Simulation summary

With r2SCAN, we obtain for Ba2BiRhO6 [Fm-3m, cubic] a crystallographic density D_x of 7.52 g/cm^3, an energy relative to competing phases of 65 meV per atom, a cohesive energy per atom of 4.75 eV atom⁻¹ and a density of states at the Fermi level of 0.55 per eV per atom.